First-principles data

compound & symmetry & theory & unit-cell edge length a [Å] & c lattice constant [Å] & density [g/cm^3] & average nearest-neighbor distance [Å] & shortest interatomic contact [Å] \\
\hline
HfNiSi & R-3m & r2SCAN & 4.079 & 40.48 & 9.062 & 2.435 & 2.331 \\